bare Mo(110) versus amorphous Si3N4 with 4.3 NH2 and 4.3 NH per nm², initial uptake of Mo(C6H6)2 after the inhibitor bis(dimethylamino)dimethylsilane (100 Pa; a layer with a one-molecule gap in each cell wherever it stays), precursor at 10 Pa by transition-state theory on rev-vdW-DF2//r2SCAN+rVV10 (no better than guessing on published processes) (remark: this method missed its lab check on sticking probabilities; first steps on ideal surfaces, not a film's selectivity; one patch of a glass that a learned potential made; the limits are for a further step that takes 1 s or no time; the slab has a lower form; this approach missed its lab check on selectivity; uptake on Mo(110) may be too high; uptake on Si3N4 may be too low) => lower limit of log10 of the uptake rate on Mo(110) over that on Si3N4 (150 °C) 18.0, lower limit of log10 of the uptake rate on Mo(110) over that on Si3N4 (250 °C) 15.6, lower limit of log10 of the uptake rate on Mo(110) over that on Si3N4 (350 °C) 13.9, upper limit of log10 of the uptake rate on Mo(110) over that on Si3N4 (150 °C) 21.6, upper limit of log10 of the uptake rate on Mo(110) over that on Si3N4 (250 °C) 18.3, upper limit of log10 of the uptake rate on Mo(110) over that on Si3N4 (350 °C) 16.0